Simulation summary

Formula	Symmetry	System	Theory	Unit-cell parameter a [Å]	Length of lattice vector b [Å]	Lattice parameter c [Å]	ρ_calc [g/cc]	Average nearest-neighbour interatomic distance [Å]	Shortest Mo nearest-neighbour distance [Å]
WMo₃S₄Te₄	No. 6	+3% biaxial strain in the (001) plane	rev-vdW-DF2	5.937	3.445	13.38	6.738	2.541	2.436